DFT results

Q: What does r2SCAN on r2SCAN+rVV10 geometries give for the reaction Si-O + H2 → Si-H + H-O of one molecule with one Si-O bond in SiO2 (amorphous) (at one Si–O–Si linkage of 157°, 1.64 Å breaking bond selected for a low-energy final state, target Si bonded to 4 O, leaving O to 2 Si) (remark: barely checked against measurements; a learned potential made the glass; probably about 0.2 eV too low, to judge by coupled cluster on molecules)?
A: The transition-state energy relative to the gas-phase molecule and pristine glass is 2.41 eV and the E_a (from the molecule's lowest state next to the bond) is 2.21 eV.

Task: estimate the r2SCAN+rVV10 result for the reaction Si-O + HCl → Si-Cl + H-O of one molecule with one Si-O bond in amorphous SiO2 with one OH group to six Si (modelled as Si36O75H6) (at one 1.59 Å bond picked as typical, with the attacked Si bonded to 4 O, and the leaving O to 2 Si at an angle of 172° to the bond) (remark: barely checked against measurements; the glass is a bond-switching model; probably about 0.2 eV too low, to judge by coupled cluster on molecules; the attacked bond doesn't fully break).
Answer: transition-state energy relative to the gas-phase molecule and pristine glass 1.53 eV and E_a (from the molecule's lowest state next to the bond) 1.44 eV

Task: estimate the rev-vdW-DF2//r2SCAN+rVV10 result for the reaction O-H* + Ru(tmm)(CO)3 → O-Ru(CO)3(tmm·H)* (Ru(tmm)(CO)3 = tricarbonyl(trimethylenemethane)ruthenium) at a full inhibitor layer of trimethoxy(propyl)silane (bound by Si(nPr)(OMe)3 + H* → SiC5H13O2* + CH4O; 1.8 per nm²) on TiN(111) ending in a complete oxygen layer at the would-be nitrogen sites, with every third O atom bonded to H (A = 1.62 nm² per cell) (remark: not checked against measurements; from a constrained structure, not a true saddle).
Answer: apparent activation energy relative to the separated reactants 1.40 eV, activation energy from the adsorbed state 1.90 eV and increase in TS energy caused by the inhibitor, relative to the uninhibited surface, each at its best site 0.47 eV

Task: estimate the HSE06-D3(BJ)//r2SCAN+rVV10 result for the reaction Ru(tmm)(CO)3 → Ru(tmm)(CO)2* + CO (Ru(tmm)(CO)3 = tricarbonyl(trimethylenemethane)ruthenium) at a full inhibitor layer of acetic acid (bound by AcOH + OH* → C2H3O2* + H2O; 3.9 per nm²), less one molecule per cell, on amorphous Ta2O5 with 4.7 OH per nm² (1.27 nm² cell) (remark: not checked against measurements; from a constrained structure, not a true saddle; one patch of a glass that a learned potential made; the slab has a lower form).
Answer: apparent activation energy relative to the separated reactants 0.77 eV, activation energy from the adsorbed state 2.03 eV and increase in TS energy caused by the inhibitor, relative to the uninhibited surface, each at its best site 0.13 eV

Task: estimate the optB88-vdW//r2SCAN+rVV10 result for the reaction Hf(OiPr)4 → Hf(OiPr)3* + OiPr* (Hf(OiPr)4 = tetraisopropoxohafnium) at a full inhibitor layer of acetylacetone (enol) (bound by Hacac → C5H7O2* + ½ H2; 2.7 per nm²), less one molecule per cell, on pristine Cu(111) (A = 1.48 nm² per cell) (remark: not checked against measurements; from a constrained structure, not a true saddle; the inhibitors move aside, over an unknown barrier).
Answer: apparent activation energy relative to the separated reactants -0.34 eV, activation energy from the adsorbed state 0.84 eV and increase in TS energy caused by the inhibitor, relative to the uninhibited surface, each at its best site 0.77 eV

Task: estimate the r2SCAN+rVV10 result for the reaction [C5H9O2]* + Hf(NMe2)4 → NMe2* + [C5H9O2]Hf(NMe2)3 (Hf(NMe2)4 = tetrakis(dimethylamido)hafnium) at a full inhibitor layer of pivalic acid (bound by tBuCOOH + NH2* → C5H9O2* + NH3; 3.4 per nm²), less one molecule per cell, on a-Si3N4 with an areal density of 4.3 per nm² for NH2 and 4.3 per nm² for NH (A = 1.16 nm² per cell) (remark: not checked against measurements; from a constrained structure, not a true saddle; its edge-sharing tetrahedra may be unusually reactive; one patch of a glass that a learned potential made; the slab has a lower form).
Answer: apparent activation energy relative to the separated reactants 2.83 eV and activation energy from the adsorbed state 3.59 eV

Q: What does rev-vdW-DF2//r2SCAN+rVV10 give for the reaction CoCp(CO)2 → C7H4CoO2* + H* (by C-H scission; CoCp(CO)2 = dicarbonyl(cyclopentadienyl)cobalt) at a full inhibitor layer of (dimethylamino)trimethylsilane (bound by SiMe3(NMe2) → SiC5H14N* + ½ H2; 1.9 per nm²) on pristine Ru(0001) (A = 1.57 nm² per cell) (remark: not checked against measurements; the inhibitors move aside, over an unknown barrier; the top may be a constrained point on the way into the layer)?
A: The apparent activation energy relative to the separated reactants is 0.69 eV and the increase in TS energy caused by the inhibitor, relative to the uninhibited surface, each at its best site is 3.41 eV.

Task: estimate the rev-vdW-DF2//r2SCAN+rVV10 result for the reaction F* + MoOCl4 → MoOFCl4* (bound by one of its O in the place of that F) on amorphous Al2O3 bearing 7.2 fluorine atoms per square nanometer (A = 1.11 nm² per cell) (remark: r2SCAN+rVV10 missed its lab check on barriers; one patch of a glass that a learned potential made; the slab has a lower form).
Answer: apparent activation energy relative to the separated reactants -0.01 eV

Q: What does rev-vdW-DF2//r2SCAN+rVV10 give for the reaction O-H* + Ru(tmm)(CO)3 → O-Ru(CO)3(tmm·H)* (Ru(tmm)(CO)3 = tricarbonyl(trimethylenemethane)ruthenium) at a full inhibitor layer of butylphosphonic acid (bound by BuPO3H2 + OH* → PC4H10O3* + H2O; 3.4 per nm²) on amorphous TiO2 with 4.1 OH per nm² (1.46 nm² cell) (remark: not checked against measurements; from a constrained structure, not a true saddle; one patch of a glass that a learned potential made)?
A: The apparent activation energy relative to the separated reactants is 5.37 eV, the activation energy from the adsorbed state is 6.01 eV and the increase in TS energy caused by the inhibitor, relative to the uninhibited surface, each at its best site is 5.01 eV.

Task: estimate the rev-vdW-DF2//r2SCAN+rVV10 result for the reaction Ru(tmm)(CO)3 → C7H5O3Ru* + H* (by C-H scission; Ru(tmm)(CO)3 = tricarbonyl(trimethylenemethane)ruthenium) at a full inhibitor layer of ethanol (bound by EtOH → C2H5O* + ½ H2; 5.4 per nm²) on pristine Co(0001) (A = 1.47 nm² per cell) (remark: not checked against measurements; an unconfirmed saddle; the inhibitors move aside, over an unknown barrier).
Answer: apparent activation energy relative to the separated reactants 1.35 eV, activation energy from the adsorbed state 1.65 eV and increase in TS energy caused by the inhibitor, relative to the uninhibited surface, each at its best site 3.53 eV

Q: What does PBE0-D3(BJ) on r2SCAN+rVV10 geometries give for the reaction Si-H + H2 → Si-H + H2 of one molecule with one Si-H bond in SiN:H (amorphous, H content 20 at.%, model Si44N62H26) (single site chosen for low TS energy, bond length: 1.48 Å, attacked Si coordination: 1 H + 3 N, leaving H coordination: 1 Si) (remark: barely checked against measurements; the glass is a bond-switching model; other bonds change too; probably about 0.2 eV too low, to judge by coupled cluster on molecules)?
A: The transition-state energy relative to the gas-phase molecule and pristine glass is 1.60 eV and the E_a (from the molecule's lowest state next to the bond) is 1.80 eV.

Q: What does rev-vdW-DF2 on r2SCAN+rVV10 geometries give for the reaction Si-N + CH3OH → Si-OCH3 + H-N of one molecule with one Si-N bond in amorphous Si36N22C28H54 (SiCN:H, [H] = 39 at.%) (minimum from a search over such bonds) (remark: barely checked against measurements; the glass is a bond-switching model; probably about 0.2 eV too low, to judge by coupled cluster on molecules; the attacked bond doesn't fully break)?
A: The transition-state energy relative to the gas-phase molecule and pristine glass is 0.39 eV.

Q: What does HSE06-D3(BJ)//r2SCAN+rVV10 give for the reaction O-H* + HfCl4 → O-HfCl3* + HCl at a full inhibitor layer of aniline (bound by aniline + OH* → C6H6N* + H2O; 2.7 per nm²), less one molecule per cell, on model native oxide of Mo: a-MoO3, 4.1 OH nm⁻² (A = 1.46 nm² per cell) (remark: not checked against measurements; from a constrained structure, not a true saddle; one patch of a glass that a learned potential made)?
A: The apparent activation energy relative to the separated reactants is -0.67 eV, the activation energy from the adsorbed state is 0.51 eV and the increase in TS energy caused by the inhibitor, relative to the uninhibited surface, each at its best site is -0.16 eV.

Task: estimate the r2SCAN+rVV10 result for the reaction HfCl4 → HfCl3* + Cl* at a full inhibitor layer of benzenethiol (bound by PhSH → C6H5* + S* + ½ H2; 2.0 per nm²) on bare W(110) (1.48 nm² cell) (remark: not checked against measurements).
Answer: apparent activation energy relative to the separated reactants -1.17 eV, activation energy from the adsorbed state 0.14 eV, increase in TS energy caused by the inhibitor, relative to the uninhibited surface, each at its best site 1.85 eV and reaction energy before product desorption, relative to the separated reactants -1.29 eV

Task: estimate the rev-vdW-DF2//r2SCAN+rVV10 result for the reaction GeH4(g) → GeH3* + H* (dissociative adsorption) at two neighbouring rebonded atoms at a step's foot (bare Si and bare Si) on clean stepped Si(001)-2×1 with rebonded SB steps (A = 4.73 nm² per surface cell) (remark: r2SCAN+rVV10 missed its lab check on barriers; the steps were kept buckled, though a level form with spins is lower in some methods).
Answer: TS energy vs. separated reactants -0.28 eV

Task: estimate the optB88-vdW//r2SCAN+rVV10 result for the reaction O-[C3H9Si]* + Hf(NMe2)4 → O-Hf(NMe2)3* + [C3H9Si]NMe2 (Hf(NMe2)4 = tetrakis(dimethylamido)hafnium) at a full inhibitor layer of (diethylamino)trimethylsilane (bound by SiMe3(NEt2) + H* → SiC3H9* + C4H11N; 2.5 per nm²) on amorphous HfO2 with 6.7 OH/nm² (A = 1.19 nm² per cell) (remark: not checked against measurements; an unconfirmed saddle; one patch of a glass that a learned potential made; other bonds change too).
Answer: apparent activation energy relative to the separated reactants 0.62 eV and activation energy from the adsorbed state 1.77 eV

Q: What does rev-vdW-DF2 on r2SCAN+rVV10 geometries give for the reaction Zr-O + H2 → Zr-H + H-O of one molecule with one Zr-O bond in amorphous ZrO2 (at one 2.12 Å bond picked as typical, with the attacked Zr bonded to 7 O, and the leaving O to 3 Zr at angles of 107° and 108° to the bond) (remark: barely checked against measurements; a learned potential made the glass; other bonds change too; probably about 0.2 eV too low, to judge by coupled cluster on molecules; the search is unsure in glasses with a metal; the attacked bond doesn't fully break)?
A: The transition-state energy relative to the gas-phase molecule and pristine glass is 2.34 eV and the E_a (from the molecule's lowest state next to the bond) is 1.04 eV.

Task: estimate the HSE06-D3(BJ)//r2SCAN+rVV10 result for the reaction O-H* + HfCl4 → O-HfCl3* + HCl on (0001) surface of wurtzite CoO bearing 5.7 bridging OH groups per square nanometre, representing cobalt native oxide (A = 1.40 nm² per cell) (remark: r2SCAN+rVV10 missed its lab check on barriers; other bonds change too; the products lie above the transition state; the saddle covers only an earlier part of the step; the saddle covers only part of the step).
Answer: apparent activation energy relative to the separated reactants -2.71 eV